Computed values

We ran CCSD(T)//ωB97X-D3(BJ) on the gas-phase dissociative ionization e⁻ + GeH3(OtBu) → GeH3 + OtBu⁺ (rearranged) + 2 e⁻ (remark: not checked against measurements) and found that its thermochemical threshold E_th(0 K) is 9.76 eV.
When the gas-phase dissociative ionization e⁻ + CrO2(OH)(OiPr) → CrO(OH)(OiPr) + O⁺ + 2 e⁻ is calculated with ωB97M-V//ωB97X-D3(BJ) (remark: not checked against measurements; the double hybrid and the other functionals disagree), the thermochemical threshold E_th(0 K) is 17.72 eV.